We ran HSEsol on B2 ZrCo in Pm-3m (remark: not the ground state) and found that its net spin moment is 0.51 μB/atom.